Relaxed structures from a DFT study of interstitial Pd in ScAl7N8 (Cm)

They can include metastable forms and reference structures, such as a clean host or a free molecule. Learned potentials proposed many of the starting structures, and made any amorphous part.

A periodic cell (Al56N64PdSc8, charge +1, atomic moments summing to 0.8 μB), relaxed in r2SCAN:
129
Lattice="-10.0372 -6.3218 -0.0035 10.0372 -6.3218 0.0035 0.0141 -6.3218 10.9645" pbc="T T T"
Al 0.013 -9.482 0.018
N 1.99 -9.484 0.009
N -7.941 -6.314 0.007
Sc 0.013 -6.251 0.018
N 2.099 -6.332 0.009
Sc 0.012 -0.069 0.016
Pd 0.869 -3.18 0.811
Al 2.547 -11.062 0.945
Al -2.485 -11.037 0.928
Al -2.485 -7.928 0.929
Al 2.548 -7.905 0.945
N -0.581 -11.003 0.958
N -0.581 -7.961 0.958
Al -7.311 -7.783 0.988
N 4.452 -7.831 0.983
Al 7.402 -7.832 1.016
N -5.47 -7.738 1.025
Al 2.735 -4.866 0.99
N 4.573 -4.905 1.026
N -5.585 -4.812 0.981
Al -2.64 -4.812 1.014
N -0.769 -4.628 1.037
N -0.761 -1.695 1.033
Al 0.021 -11.048 2.729
Al 0.021 -7.919 2.729
Al 0 -14.244 2.79
Al -4.942 -11.093 2.777
N -3.048 -11.083 2.764
Al 4.99 -11.077 2.777
N 1.933 -11.047 2.753
N -8.097 -7.899 2.76
Al -4.944 -7.872 2.778
N -3.049 -7.883 2.764
N 1.933 -7.92 2.752
Al 4.992 -7.888 2.775
N 6.893 -7.888 2.801
N -3.146 -4.756 2.799
Al -0.003 -4.724 2.793
N 1.94 -4.745 2.761
N -0.622 -9.483 3.526
N -5.535 -9.483 3.648
Al -2.499 -9.483 3.636
N -5.67 -6.326 3.554
N 4.368 -6.317 3.555
N -0.664 -3.161 3.576
Al -2.443 -12.643 3.667
N -0.53 -12.646 3.658
Al 2.491 -12.629 3.663
Al -7.451 -9.482 3.661
Al 2.549 -9.483 3.67
N 4.46 -9.482 3.679
Al 7.488 -9.483 3.671
Al -2.444 -6.323 3.667
N -0.531 -6.321 3.659
Al 2.491 -6.338 3.662
N -2.962 -12.659 5.467
Al 0.025 -12.643 5.511
N 1.964 -12.633 5.506
Sc 5.001 -12.638 5.481
N -7.994 -9.483 5.469
Al -5.002 -9.483 5.499
N -3.04 -9.483 5.489
Sc -0.025 -9.483 5.469
N 2.042 -9.483 5.491
Al 5.03 -9.483 5.523
N 6.987 -9.482 5.514
Sc 10.017 -9.482 5.511
N -2.962 -6.306 5.468
Al 0.024 -6.322 5.511
N 1.965 -6.332 5.505
Sc 5.001 -6.327 5.479
Al -2.465 -14.211 6.426
Al 2.524 -14.235 6.415
Al -7.512 -11.052 6.412
Al -2.48 -11.098 6.385
Al 7.572 -11.076 6.429
N -5.637 -10.971 6.439
Al 2.536 -11.045 6.434
N -5.638 -7.996 6.438
Al -2.48 -7.868 6.385
Al 2.536 -7.92 6.433
N -0.585 -14.122 6.481
N -0.601 -11.162 6.452
N 4.417 -10.977 6.466
N 4.417 -7.988 6.466
N -0.601 -7.803 6.452
N -0.584 -4.843 6.479
Al -4.95 -14.235 8.201
N -3.055 -14.226 8.23
Al 0.021 -14.198 8.245
N 1.935 -14.199 8.238
Al 4.984 -14.212 8.193
N -8.103 -11.09 8.234
Al -5.053 -11.076 8.19
N -3.158 -11.106 8.169
Al 0.006 -11.074 8.209
Al 5.087 -11.052 8.205
N 6.983 -11.062 8.233
N -3.158 -7.86 8.169
Al 0.006 -7.893 8.208
Al 0.022 -4.767 8.243
N 1.919 -11.05 8.256
N 1.918 -7.915 8.255
Al -2.652 -9.483 8.887
N -5.645 -9.483 8.993
N -0.748 -9.483 8.967
N 4.497 -9.483 8.952
Al -2.449 -15.805 9.141
N -0.522 -15.805 9.141
Al 2.491 -15.805 9.108
Al -7.465 -12.66 9.135
N -5.554 -12.658 9.131
Al -2.508 -12.643 9.11
N -0.622 -12.62 9.055
Al 2.573 -12.628 9.138
N 4.485 -12.631 9.134
Al 7.53 -12.645 9.111
Al 2.626 -9.482 9.082
N -0.621 -6.345 9.053
Al -1.046 -9.482 10.773
Sc -5.04 -9.483 10.923
N -2.915 -9.482 10.891
N -2.963 -15.804 10.957
Al 5.076 -12.665 10.963
Al -4.966 -12.623 10.962
N -3.038 -12.646 10.958
N 7.003 -12.643 10.96
N 2.688 -9.48 10.964
Sc 4.937 -9.481 10.958

A periodic cell (Al56N64PdSc8, charge +3, atomic moments summing to 0.8 μB), relaxed in r2SCAN:
129
Lattice="-10.0372 -6.3218 -0.0035 10.0372 -6.3218 0.0035 0.0141 -6.3218 10.9645" pbc="T T T"
N -2.92 -9.489 0
Al 0.094 -9.496 0.021
N 2.135 -9.489 0.023
N -7.911 -6.33 0.004
Al 5.019 -6.257 0.011
N -3.037 -3.176 0.036
Sc 0.027 -0.054 0.011
Al 2.6 -11.102 0.944
Al -2.418 -11.012 0.949
Al -2.426 -7.95 0.943
Al 7.363 -7.741 0.917
Al -3.377 -4.904 0.863
N -0.513 -11.005 0.97
N -0.534 -8.016 0.989
Al -7.428 -7.904 0.956
N -5.58 -7.848 1.014
Al 2.572 -7.843 0.968
N 4.478 -7.747 1.012
N -5.367 -4.881 0.963
N 4.437 -4.816 1.01
Al 2.549 -4.748 0.954
N -0.106 -4.625 0.994
N -0.652 -1.782 0.991
Pd -1.714 -3.43 1.688
N 2.025 -11.052 2.746
Al 0.09 -11.041 2.741
Al 0.079 -7.936 2.75
Al -4.957 -11.066 2.755
N -3.037 -11.064 2.751
Al 4.963 -11.069 2.843
Al -9.946 -7.881 2.769
N -8.078 -7.93 2.753
Al -4.93 -7.889 2.756
N -3.025 -7.873 2.753
N 1.99 -7.904 2.769
Al 5.028 -7.847 2.78
N 6.942 -7.846 2.794
Al 0.233 -4.826 2.802
N -3.089 -4.742 2.774
N 2.07 -4.728 2.82
N -0.574 -9.495 3.541
N -0.681 -3.21 3.454
Al -2.465 -9.477 3.647
N -5.622 -6.335 3.55
N 4.446 -6.301 3.582
Al 2.534 -12.657 3.662
Al -2.401 -12.594 3.684
N -0.481 -12.645 3.652
Al -7.373 -9.477 3.684
N -5.477 -9.463 3.674
Al 2.591 -9.467 3.68
N 4.528 -9.461 3.688
Al -2.371 -6.346 3.674
N -0.468 -6.333 3.67
Al 2.582 -6.328 3.688
Al 7.357 -9.419 3.825
Sc 0.015 -3.174 5.442
Sc -4.973 -12.636 5.505
N -2.899 -12.64 5.494
Al 0.069 -12.647 5.522
N 2.01 -12.647 5.495
N -7.962 -9.476 5.475
Al -4.931 -9.478 5.516
N -2.979 -9.477 5.503
Sc 0.018 -9.478 5.492
N 2.094 -9.485 5.488
Sc -4.984 -6.33 5.49
N -2.908 -6.31 5.478
Al 0.077 -6.322 5.535
N 2.015 -6.32 5.512
Al 5.022 -9.481 5.573
N 6.984 -9.475 5.596
N -0.544 -14.163 6.449
Al 2.581 -14.236 6.426
Al -2.424 -11.069 6.436
Al 2.571 -11.058 6.432
Al -7.453 -11.044 6.418
Al -2.43 -7.886 6.435
Al 2.57 -7.91 6.433
Al -2.426 -14.193 6.459
N -0.545 -11.161 6.47
Al 7.606 -11.086 6.458
N -5.571 -10.959 6.459
N 4.453 -10.989 6.48
N -5.569 -7.993 6.462
N 4.445 -7.983 6.477
N -0.554 -7.798 6.481
N -0.546 -4.812 6.469
N -3.042 -14.243 8.238
Al 0.067 -14.211 8.22
N 1.967 -14.201 8.23
Al -9.969 -11.072 8.232
N -8.07 -11.078 8.227
Al 0.07 -11.092 8.222
N 1.971 -11.072 8.242
Al 5.095 -11.053 8.228
Al -4.96 -11.045 8.209
N 7.003 -11.049 8.246
Al -4.951 -7.905 8.211
Al 0.062 -7.881 8.226
N 1.959 -7.897 8.238
Al 5.093 -7.934 8.211
N -3.053 -11.05 8.25
N -3.04 -7.917 8.261
N -0.605 -12.649 9.012
N -5.622 -9.474 8.974
N 4.462 -9.487 9.014
Al -2.394 -15.804 9.147
Al 2.528 -15.799 9.072
N -5.544 -12.657 9.088
Al -2.48 -12.658 9.097
Al -7.449 -12.649 9.1
Al 2.609 -12.64 9.128
N 4.525 -12.644 9.141
Al 7.565 -12.628 9.114
Al -2.404 -9.496 9.13
N -0.494 -9.486 9.146
Al 2.596 -9.479 9.08
N -0.578 -6.317 9.06
N -0.465 -15.801 9.155
Sc 4.835 -15.719 10.913
Al -5.067 -12.801 10.881
N -3.086 -12.76 10.918
Sc 0.025 -12.668 10.937
Al 0.259 -9.494 10.869
N 2.126 -9.445 10.939
N 2.108 -12.645 10.955
N 6.997 -12.554 10.951
Sc 5.05 -9.507 10.96

A periodic cell (Al28N32PdSc4, charge +4), relaxed in r2SCAN with forces of up to 0.13 eV/Å left:
65
Lattice="-5.0116 6.3218 5.4805 5.0116 6.3218 -5.4805 -5.0257 6.3218 -5.484" pbc="T T T"
Al -0.065 11.23 -8.11
N -0.602 9.506 -7.486
Al -2.603 9.576 -7.256
Al -2.446 12.709 -7.273
N -0.54 12.732 -7.251
Al -2.545 15.777 -7.297
N 2.027 6.348 -5.468
Sc 4.983 6.304 -5.462
Sc 0.05 9.458 -5.489
N 2.111 9.476 -5.468
Sc -4.943 12.662 -5.455
N -2.865 12.672 -5.454
N -2.991 6.29 -5.417
Al 0.075 6.354 -5.438
Al -4.947 9.492 -5.396
N -2.996 9.491 -5.433
N -2.739 15.771 -5.328
N -0.583 7.814 -4.508
Al -2.461 7.878 -4.543
Al 2.575 7.936 -4.504
N -5.584 7.987 -4.483
N -5.58 11 -4.491
Al -2.433 11.088 -4.54
N -0.558 11.135 -4.52
Al -2.152 14.129 -4.549
N -5.678 14.323 -4.476
N -5.605 17.226 -4.432
Pd -4.2 15.645 -3.717
N -3.112 11.097 -2.754
Al 0.009 11.072 -2.757
N -2.822 14.326 -2.797
N -3.093 4.639 -2.743
Al 0.079 4.795 -2.683
N 1.973 4.808 -2.678
N -3.104 7.883 -2.742
Al 0.018 7.881 -2.749
N 1.92 7.896 -2.704
Al -4.998 7.95 -2.73
Al -5.009 11.059 -2.737
Al -5.878 14.106 -2.642
Al -2.539 9.497 -2.002
N -0.621 6.327 -1.902
N -5.657 9.498 -1.923
N -0.626 9.482 -1.918
Al -2.524 12.653 -1.853
N -0.614 12.658 -1.942
N -0.376 3.175 -1.783
Al -2.478 6.351 -1.823
Al -2.267 3.162 -1.731
Al -7.54 12.467 -1.711
N -5.617 12.562 -1.747
Al -0.855 9.473 -0.121
Al -4.919 6.267 0.024
N -2.996 6.256 -0.005
N -2.815 9.508 -0.038
Sc -4.978 9.551 -0.029
Al -2.763 7.848 0.918
Al -2.427 4.697 0.971
N -5.256 7.811 1.002
Al -7.328 11.135 0.962
Al -2.555 11.13 1.008
N -5.476 11.195 1.031
N -3.109 4.704 2.776
Al -4.899 7.885 2.824
N -2.883 7.856 2.831

A periodic cell (Al28N32PdSc4, charge +4), relaxed in r2SCAN with forces of up to 0.15 eV/Å left:
65
Lattice="-5.0116 6.3218 5.4805 5.0116 6.3218 -5.4805 -5.0257 6.3218 -5.484" pbc="T T T"
Al 0.046 11.043 -8.166
N -0.666 9.485 -7.424
Al -2.525 9.434 -7.319
Al 2.525 9.418 -7.263
N -0.504 12.64 -7.285
Al -2.379 12.638 -7.221
N -3.015 9.498 -5.474
Sc -0.007 9.48 -5.491
N 2.052 9.466 -5.46
Sc -5.031 12.64 -5.471
N -2.973 12.639 -5.469
N -3.016 15.782 -5.472
N 2.233 6.316 -5.353
Al -4.96 9.483 -5.424
Al -4.962 15.794 -5.425
Al 2.717 7.995 -4.56
N -0.615 7.782 -4.451
N -5.473 7.99 -4.464
Al -2.601 7.955 -4.475
N -5.613 10.961 -4.52
Al -2.469 11.095 -4.519
N -0.591 11.146 -4.497
Al -2.472 14.184 -4.517
N -5.616 14.318 -4.521
N -5.469 17.29 -4.465
Pd 0.76 6.315 -3.817
N 1.892 4.806 -2.779
N 1.891 7.828 -2.779
Al -5.011 11.032 -2.765
Al -5.013 14.246 -2.766
N -3.052 4.703 -2.671
Al -4.965 7.915 -2.685
N -3.055 7.931 -2.674
N -3.115 11.059 -2.714
Al -0.015 11.103 -2.741
N -3.116 14.222 -2.712
Al -0.121 4.541 -2.599
Al -0.109 8.094 -2.598
N -0.563 6.317 -2.03
Al -7.572 12.641 -2.016
N -5.678 9.472 -1.943
N -5.655 12.638 -1.944
N -0.658 12.64 -1.913
Al -2.541 6.319 -1.837
Al -7.536 9.525 -1.835
Al -2.486 9.537 -1.789
Al -2.558 12.64 -1.83
N -0.573 3.046 -1.743
N -0.574 9.586 -1.744
Al -5.893 12.639 -0.153
Al -4.966 6.319 0.044
N -2.997 6.318 0.004
Sc -5.016 9.473 -0.01
N -2.957 9.493 0.015
Sc -9.998 12.641 -0.019
N -7.823 12.639 -0.034
Al -2.467 4.718 0.917
Al -2.469 7.919 0.916
Al -2.292 10.96 0.921
N -5.606 7.812 0.983
Al -7.617 11.003 1.007
N -5.627 11.172 1.029
N -3.128 4.722 2.718
Al -5.026 7.853 2.738
N -3.128 7.913 2.717

A periodic cell (Al56N64PdSc8, charge -2), relaxed in r2SCAN with forces of up to 0.14 eV/Å left:
129
Lattice="-10.0372 -6.3218 -0.0035 10.0372 -6.3218 0.0035 0.0141 -6.3218 10.9645" pbc="T T T"
Al 0.027 -9.48 0.03
N 2.025 -9.482 0.016
Al 5.001 -6.311 0.027
Al -1.081 -3.424 0.032
Sc 4.899 -3.157 0.007
Sc 0.068 -0.151 0.044
Sc 0.076 -6.113 0.071
Pd 0.941 -2.959 0.678
Al -2.465 -11.048 0.919
Al 2.577 -11.045 0.949
N -0.54 -7.953 0.944
Al -2.452 -7.904 0.902
Al 2.577 -4.754 0.942
N -0.552 -11.026 0.954
Al 2.561 -7.887 0.951
Al -7.309 -7.779 0.959
N 4.465 -7.834 1.012
Al 7.39 -7.843 0.993
Al -2.934 -4.926 1.042
N 4.503 -4.887 1.05
N -5.52 -4.81 0.998
N -0.825 -1.706 1.038
N -5.475 -7.731 1.077
N -1.173 -4.942 1.145
Al 0.065 -4.625 2.56
Al 0.03 -11.056 2.724
Al 0.026 -7.884 2.722
Al 0.015 -1.652 2.742
Al -4.963 -11.092 2.767
N -3.043 -11.084 2.762
Al 4.938 -11.072 2.836
N 1.955 -11.043 2.758
N -8.08 -7.892 2.798
Al -4.922 -7.856 2.789
N -3.02 -7.865 2.763
N 1.947 -7.909 2.763
Al 5.006 -7.89 2.79
N 6.892 -7.894 2.806
N -3.253 -4.768 2.896
N 2.028 -4.739 2.857
N -0.596 -9.481 3.529
Al -2.481 -9.477 3.622
N -5.69 -6.331 3.589
Al -2.379 -6.293 3.648
N 4.402 -6.331 3.583
N -0.673 -3.178 3.561
Al -2.43 -12.652 3.656
N -0.512 -12.658 3.657
Al 2.484 -12.643 3.679
Al -7.419 -9.483 3.667
N -5.488 -9.467 3.671
Al 2.534 -9.465 3.681
N 4.429 -9.465 3.699
Al 7.495 -9.505 3.651
N -0.477 -6.295 3.662
Al 2.514 -6.317 3.68
N -2.932 -12.659 5.474
Al 0.026 -12.654 5.515
Sc -5.008 -12.646 5.487
N 1.961 -12.631 5.52
N -7.966 -9.474 5.489
Al -4.974 -9.476 5.503
N -3.008 -9.483 5.494
Sc -0.029 -9.485 5.486
N 2.041 -9.488 5.503
Al 5.045 -9.487 5.523
N 6.998 -9.487 5.518
Sc -4.984 -6.321 5.475
N -2.914 -6.32 5.476
Al 0.047 -6.322 5.499
N 1.99 -6.34 5.53
Sc 0.004 -3.177 5.465
Al -2.436 -14.223 6.421
Al 2.537 -14.23 6.423
Al -2.458 -11.097 6.407
Al 2.545 -11.053 6.44
Al 7.607 -11.082 6.427
Al -7.496 -11.049 6.411
N -5.616 -10.961 6.439
N -5.616 -7.988 6.444
Al -2.445 -7.874 6.407
Al 2.542 -7.921 6.441
N -0.561 -14.142 6.48
N -0.582 -11.17 6.479
N 4.433 -10.99 6.453
N 4.428 -7.993 6.453
N -0.571 -7.807 6.488
N -0.556 -4.842 6.484
Al -4.923 -14.244 8.185
N -3.028 -14.232 8.213
N 1.944 -14.199 8.236
Al 5.008 -14.214 8.199
N -8.095 -11.083 8.229
Al -5.039 -11.073 8.192
N -3.15 -11.099 8.18
N 1.94 -11.05 8.25
Al 5.121 -11.065 8.196
N 7.018 -11.076 8.229
N -3.136 -7.878 8.187
N 1.925 -7.92 8.245
Al 0.029 -14.19 8.262
Al 0.016 -11.063 8.261
Al 0.007 -7.938 8.272
Al 0.031 -4.78 8.254
N 4.557 -9.495 8.907
N -5.65 -9.483 8.979
Al -2.616 -9.489 8.965
N -0.501 -15.812 9.143
Al 2.493 -15.802 9.11
Al -7.465 -12.662 9.117
N -5.57 -12.666 9.082
Al -2.503 -12.65 9.127
Al 7.545 -12.656 9.14
N -0.615 -12.624 9.08
Al 2.594 -12.631 9.143
N 4.507 -12.633 9.118
N -0.755 -9.515 9.057
Al 2.674 -9.474 9.071
N -0.604 -6.354 9.074
Al -2.436 -15.809 9.151
Sc 4.969 -15.783 10.923
Al -5.053 -12.676 10.93
N -3.187 -12.735 10.885
N -2.981 -9.507 10.908
N 2.824 -9.392 10.876
N -2.926 -15.812 10.96
N 2.21 -12.692 10.95
N -7.839 -12.573 10.953
N 6.956 -12.635 10.961

A periodic cell (Al28N32PdSc4, charge -2), relaxed in r2SCAN with forces of up to 0.22 eV/Å left:
65
Lattice="-5.0116 6.3218 5.4805 5.0116 6.3218 -5.4805 -5.0257 6.3218 -5.484" pbc="T T T"
Al 0.005 10.966 -8.215
N -0.653 9.442 -7.366
Al -2.536 9.444 -7.257
Al -2.43 12.632 -7.288
N -0.544 12.606 -7.349
N -2.822 6.329 -5.453
Al 0.038 6.372 -5.457
Sc 0.044 9.46 -5.461
Al -0.121 12.528 -5.465
N -2.75 12.601 -5.462
N 1.942 6.338 -5.428
Al -4.992 9.478 -5.413
N -3.05 9.466 -5.399
N 2.109 9.462 -5.42
Sc -4.929 12.88 -5.359
Sc -4.932 18.765 -5.411
Pd -4.082 15.931 -4.77
N -5.575 7.904 -4.544
Al -2.437 7.886 -4.523
Al 2.584 7.884 -4.527
N -5.573 11.032 -4.546
Al -2.456 11.041 -4.511
Al -2.419 14.186 -4.487
N -0.564 7.826 -4.448
N -0.6 11.06 -4.417
N -5.871 17.243 -4.417
Al -4.979 14.32 -2.929
Al -4.969 7.842 -2.789
Al -4.978 11.102 -2.785
N -3.03 4.724 -2.69
N -3.096 7.831 -2.746
Al 0.005 7.898 -2.672
N 1.95 7.897 -2.693
Al 0.013 10.991 -2.656
N -3.103 11.09 -2.734
N 1.908 4.74 -2.601
Al 0.037 4.788 -2.585
N -2.901 14.196 -2.592
N -5.47 9.461 -2.091
Al -7.358 9.484 -1.898
Al -2.653 9.465 -1.939
Al -2.413 3.153 -1.764
N -0.53 3.182 -1.756
Al -2.522 6.3 -1.766
N -0.626 6.357 -1.812
N -0.752 9.427 -1.846
N -0.618 12.532 -1.821
Al -2.486 12.601 -1.757
Al -7.414 12.651 -1.806
N -5.504 12.655 -1.822
N -7.202 9.539 -0.067
N -3.25 6.161 -0.035
Sc -5.171 9.491 -0.012
N -2.999 9.455 -0.019
Al -1.109 9.217 0.085
Al -2.439 4.753 0.937
Al -2.709 11.094 1.036
Al -7.26 11.16 0.983
N -5.364 7.73 1.081
Al -3.058 7.708 1.071
N -1.25 7.672 1.149
N -5.384 11.236 1.101
N -3.05 4.733 2.777
Al -5.083 7.839 2.925
N -3.227 7.864 2.969

A periodic cell (Al56N64PdSc8, charge -2), relaxed in r2SCAN with forces of up to 0.15 eV/Å left:
129
Lattice="-10.0372 -6.3218 -0.0035 10.0372 -6.3218 0.0035 0.0141 -6.3218 10.9645" pbc="T T T"
N -2.954 -9.474 0.008
Al 0.038 -9.476 0.022
N 2.004 -9.483 0.013
Sc 4.983 -9.485 0.005
Sc -10.033 -6.324 0.003
Al -4.999 -6.332 0.031
N -3.064 -6.309 0.036
Al 5.059 -6.322 0.019
N 7.002 -6.34 0.05
N -2.984 -3.166 0.019
Al 0.019 -3.166 0.039
N 1.973 -3.165 0.034
Al 2.554 -11.096 0.926
Al -2.484 -11.049 0.93
Al -7.461 -7.901 0.937
Al -2.488 -7.909 0.939
Al 2.567 -7.874 0.927
Al 2.582 -4.76 0.943
N -0.603 -10.961 0.958
N -0.604 -7.988 0.963
Al 7.554 -7.922 0.96
N -5.587 -7.82 0.996
N 4.441 -7.807 1.007
N -5.607 -4.848 0.995
N 4.456 -4.843 1.004
Al -2.48 -4.731 0.955
N -0.592 -4.669 0.969
N -0.597 -1.671 0.969
N -3.083 -11.083 2.748
Al -0.027 -11.073 2.711
N 1.862 -11.099 2.699
Al -9.948 -7.922 2.701
N -8.053 -7.91 2.729
Al -0.017 -7.893 2.715
N 1.876 -7.878 2.706
N 1.993 -4.754 2.745
Al 0.096 -4.743 2.712
Al 5.028 -11.063 2.78
Al -4.996 -7.868 2.778
N -3.081 -7.878 2.752
Al 5.019 -7.938 2.792
N 6.938 -7.921 2.764
Al 5.043 -4.78 2.773
N -3.085 -4.729 2.766
N -0.468 -3.173 3.423
N -0.637 -9.483 3.499
Al 2.396 -9.489 3.485
Al -2.452 -12.662 3.636
N -0.558 -12.666 3.601
Al 2.509 -12.65 3.646
Al -2.532 -9.48 3.626
N 4.257 -9.515 3.576
Al 7.686 -9.475 3.59
N 4.408 -6.354 3.593
N -5.64 -6.302 3.596
N -0.518 -6.311 3.634
Al -7.461 -9.488 3.667
N -5.526 -9.49 3.659
Al -2.432 -6.309 3.659
Al 2.519 -6.334 3.656
Al -0.041 -12.677 5.449
N 1.825 -12.735 5.404
Sc -0.056 -9.461 5.439
N 2.031 -9.507 5.428
N 7.837 -9.392 5.396
N -2.827 -12.573 5.472
Al 3.946 -9.746 5.516
N -7.95 -9.49 5.476
Al -4.984 -9.48 5.511
N -2.985 -9.482 5.496
Sc 9.926 -9.479 5.491
Sc 5.095 -6.473 5.528
N -2.816 -6.37 5.466
Al -0.01 -6.311 5.507
N 1.931 -6.313 5.476
Sc 5.102 -12.435 5.555
Pd 5.968 -9.281 6.162
Al 2.575 -14.226 6.386
Al -2.282 -14.102 6.443
Al 7.603 -11.076 6.426
Al -7.476 -11.049 6.399
N -5.562 -11.025 6.434
Al -2.433 -11.045 6.43
N -5.551 -7.953 6.425
Al -2.45 -7.887 6.431
Al 2.092 -11.248 6.526
N -0.493 -11.132 6.481
N 4.201 -8.027 6.522
N -0.546 -7.833 6.492
Al 2.379 -7.843 6.474
N -0.508 -4.887 6.53
N -0.449 -14.053 6.561
N 3.853 -11.264 6.629
Al 5.091 -10.946 8.044
N 2.007 -14.187 8.246
Al -9.974 -11.092 8.247
N -8.053 -11.084 8.242
Al -4.981 -11.056 8.205
N -3.056 -11.043 8.239
Al 5.042 -7.974 8.226
Al -4.985 -7.884 8.203
N -3.063 -7.909 8.243
N -3.053 -14.214 8.282
Al 0.104 -14.178 8.273
Al -0.073 -11.072 8.316
N 7.054 -11.061 8.341
Al -0.005 -7.89 8.27
N 1.881 -7.894 8.286
N 1.773 -11.09 8.38
N -5.607 -9.482 9.01
N 4.353 -9.5 9.045
Al 2.545 -15.799 9.106
Al -7.441 -12.652 9.137
N -5.523 -12.658 9.137
N -0.664 -12.653 9.073
Al 2.648 -12.615 9.132
N 4.55 -12.617 9.146
Al 2.484 -9.505 9.131
N -0.609 -6.331 9.063
Al -2.392 -15.804 9.151
N -0.462 -15.789 9.155
Al -2.527 -12.644 9.16
Al 7.541 -12.639 9.164
Al -2.477 -9.465 9.162
N -0.582 -9.465 9.18
Sc 5.031 -9.499 10.949
N -7.943 -12.659 10.955
Sc 0.043 -12.643 10.958
N 2.113 -12.642 10.96

A periodic cell (Al28N32PdSc4, charge -2), relaxed in r2SCAN with forces of up to 0.53 eV/Å left:
65
Lattice="-5.0116 6.3218 5.4805 5.0116 6.3218 -5.4805 -5.0257 6.3218 -5.484" pbc="T T T"
Al 0.035 11.098 -8.168
N -0.674 9.524 -7.464
Al -2.534 9.477 -7.322
N -0.564 12.672 -7.286
Al -2.472 12.674 -7.249
Sc -0.046 9.34 -5.496
Al -4.913 9.36 -5.516
N -2.984 9.439 -5.474
N -2.984 15.903 -5.475
Al -4.913 15.982 -5.515
N 2.02 9.48 -5.441
N -3.003 12.671 -5.446
Sc -5.109 12.67 -5.262
N 2.249 6.348 -5.231
Al 0.34 6.348 -4.77
N -5.588 10.766 -4.691
N -5.588 14.576 -4.691
Al -2.478 11.081 -4.57
N -0.609 11.134 -4.587
Al -2.48 14.261 -4.569
Al -2.469 7.857 -4.498
N -5.532 7.987 -4.446
Al 2.64 8.007 -4.439
N -5.528 17.354 -4.44
N -0.615 7.867 -4.201
N -6.161 12.674 -3.264
Al -5.047 10.996 -2.934
Al -5.048 14.346 -2.932
N -3.11 11.022 -2.783
Al -0.102 11.105 -2.801
N -3.112 14.315 -2.781
N -3.087 4.775 -2.668
Al -4.98 7.922 -2.693
N -3.09 7.923 -2.671
N 1.919 4.781 -2.648
N 1.915 7.921 -2.648
Al 0.005 4.73 -2.499
Al 0.001 7.968 -2.501
N -5.684 9.497 -1.986
Al -7.678 12.672 -2.047
N -0.768 12.669 -2.007
N -0.583 3.096 -1.784
Al -2.481 3.174 -1.786
N -0.612 6.348 -1.771
Al -2.494 6.351 -1.78
Al -7.544 9.545 -1.843
Al -2.48 9.521 -1.786
N -0.582 9.601 -1.782
Al -2.756 12.667 -1.774
Pd -5.422 12.67 -1.294
N -8.015 12.668 -0.056
Al -4.996 6.349 0.019
N -3.07 6.35 0.022
N -2.988 9.54 0.04
Sc -5.054 9.68 -0.017
Sc -0.126 12.669 -0.047
N -5.622 7.886 0.894
Al -2.419 4.79 0.981
Al -2.417 7.907 0.987
Al -2.368 11.011 1.042
Al -7.478 11.159 0.984
N -5.626 11.15 1.282
N -3.242 4.701 2.723
Al -5.114 7.912 2.681
N -3.244 7.998 2.727

A periodic cell (Al28N32PdSc4, charge -1, atomic moments summing to 0.6 μB), relaxed in r2SCAN with forces of up to 0.19 eV/Å left:
65
Lattice="-5.0116 6.3218 5.4805 5.0116 6.3218 -5.4805 -5.0257 6.3218 -5.484" pbc="T T T"
Al 0.044 10.954 -8.28
N -0.607 9.454 -7.347
Al -2.382 12.599 -7.262
N -0.474 12.584 -7.283
Al -2.491 9.452 -7.246
N 1.875 6.376 -5.466
N -2.769 6.295 -5.447
Al -0.016 6.355 -5.436
Al -4.961 9.436 -5.407
N -3.014 9.439 -5.397
Sc 0.07 9.447 -5.434
N 2.134 9.449 -5.425
N -2.806 12.578 -5.442
Sc -4.915 12.771 -5.402
Sc -4.897 18.726 -5.38
Pd -4.053 15.518 -4.742
N -5.548 7.886 -4.53
Al -2.418 7.858 -4.51
Al 2.604 7.857 -4.525
N -5.546 11 -4.526
Al -2.409 11.022 -4.516
Al -2.213 14.058 -4.477
N -0.556 7.819 -4.425
N -0.535 11.092 -4.442
N -5.832 14.311 -4.387
N -6.054 17.429 -4.346
Al -4.948 7.815 -2.771
Al -4.939 11.06 -2.772
N -3.073 7.811 -2.735
Al 0.043 7.894 -2.661
N 1.989 7.862 -2.686
Al 0.045 11.013 -2.672
N -3.066 11.076 -2.738
Al -4.973 14.233 -2.693
N -2.992 14.174 -2.664
N -2.977 4.701 -2.649
Al 0.018 4.745 -2.573
N 1.877 4.724 -2.542
N -5.444 9.443 -2.059
Al -2.631 9.44 -1.952
Al -7.338 9.435 -1.875
N -0.721 9.466 -1.874
Al -2.393 3.115 -1.771
N -0.502 3.108 -1.76
Al -2.467 6.291 -1.774
N -0.592 6.344 -1.827
Al -7.408 12.592 -1.787
N -5.513 12.611 -1.824
Al -2.477 12.598 -1.76
N -0.589 12.556 -1.818
Al -4.931 6.219 0.039
N -3.025 6.247 0.049
N -7.202 9.417 -0.029
Sc -5.131 9.433 0.006
N -2.945 9.461 -0.013
Al -1.042 9.607 0.005
Al -2.398 4.698 0.964
Al -2.671 7.813 1.048
Al -7.337 11.058 0.988
N -5.352 7.683 1.098
N -5.375 11.179 1.094
Al -2.857 11.159 1.074
N -3.026 4.693 2.795
Al -4.943 7.811 2.895
N -3.069 7.844 2.889
